First-principles data

bare Cu(111) versus amorphous TiO2 with 4.1 OH per nm², initial uptake of HfCl4 after the inhibitor (dimethylamino)trimethylsilane (100 Pa; a full layer wherever it stays), precursor at 10 Pa
functional: transition-state theory on r2SCAN+rVV10 (no better than guessing on published processes)
remark: this method missed its lab check on sticking probabilities; first steps on ideal surfaces, not a film's selectivity; one patch of a glass that a learned potential made; the limits are for a further step that takes 1 s or no time; this approach missed its lab check on selectivity; uptake on TiO2 is rough
minimum log10 ratio of the uptake rate on Cu(111) to that on TiO2 at 150 °C: 3.0
minimum log10 ratio of the uptake rate on Cu(111) to that on TiO2 at 250 °C: 0.2
minimum log10 ratio of the uptake rate on Cu(111) to that on TiO2 at 350 °C: -1.7
upper bound on log10 of the uptake-rate ratio, Cu(111) to TiO2, at 150 °C: 6.0
upper bound on log10 of the uptake-rate ratio, Cu(111) to TiO2, at 250 °C: 5.8
upper bound on log10 of the uptake-rate ratio, Cu(111) to TiO2, at 350 °C: 5.5